Compound  Theory  Remark  d(Ni_ads–Al_surf), shortest [Å]  Shortest bond from adsorbate Ni to surface Ni [Å]  d(C_ads–Ni_surf), shortest [Å]  d(C_ads–Al_surf), shortest [Å]  d(N_ads–Al_surf), shortest [Å]  d(Cl_ads–Ni_surf), shortest [Å]
Ni(CH3N(CH2)CH2CH2N(CH3)CH3)Cl2 adsorbed on Al/Ni-terminated NiAl(110)  rev-vdW-DF2  some starts fell apart, so it may be short-lived  2.27  2.50  2.06  2.36  2.12  2.40